First-principles data

HSE gives the titanium-phosphorus pair (Ti(Si)–P(C)) in 4H-SiC (4H polytype, charge 0, spin 1/2, on the quasi-cubic site of C and the quasi-cubic site of Si, about Cs symmetry, nucleus: Si with 4 C at 1.83 to 1.90 Å, 3.23 Å from the atom with the most spin, mean of 2 alike) (remark: not fully relaxed; the isotropic part lacks core polarization) a principal ²⁹Si hyperfine value (smallest in size) of -13.2 MHz, a principal ²⁹Si hyperfine value (middle in size) of -13.9 MHz and a principal ²⁹Si hyperfine value (largest in size) of -16.7 MHz.